Calculations on monoclinic Au4HfHg [#12] with r2SCAN (remark: doubtful: it relaxed to a cell whose proportions differ from the given one's by over 8%) yield a heat of formation of -0.29 eV/atom.

With r²SCAN+rVV10, we obtain for rhombohedral Sn3Te4 [#166] (+0.75% biaxial strain in the (0001) plane) a density of states within about 0.2 eV of the Fermi energy of 0.205 states/eV per atom, a strain energy of 0.940 meV per atom and a mean in-plane stress (negative in compression) of 0.618 GPa.

Calculations on Fe5Ge7 [I4mm] with r2SCAN (remark: doubtful) yield a density of states within about 0.4 eV of the Fermi energy of 0.477 states/eV per atom, a DOS spin polarization near EF of -48.50 % and a highest spin moment of any atom of 2.195 Bohr magnetons.

Calculations on cubic F3NiTl [#221] (on the lattice of TlPdF3) with HSE06 yield a bulk modulus of 43 GPa.

With PBEsol, we obtain for LaPtPdIn2 [P4/nmm] (on the lattice of LaPtPdAl2) a density of states within about 0.2 eV of the Fermi energy of 0.617 states/eV per atom.

Calculations on hexagonal MnSe [#194] (spins 90° spiral) with HSE06 yield a highest spin moment of any atom of 4.325 Bohr magnetons.

Calculations on trigonal CrO6RbTe [#149] (at 10 GPa) with PET-OMat-S (machine-learned potential) yield a cell volume per atom of 13.8 A^3/atom.

Calculations on tetragonal Ag2Al4CoNi [#99] (on the lattice of Ru2CoNiAl4) with r2SCAN yield a bulk modulus of 218 GPa.